Interstitial N in PtAl2 (space group Fm-3m) (another low site, N next to 4 Al, host Pt displaced off the lattice sites, 0.94 Å from the nearest ideal Pt site) was studied in r2SCAN, where its Bader charge on N equals -2.40 e and its volume of the N atom's Bader basin equals 18.6 Å³.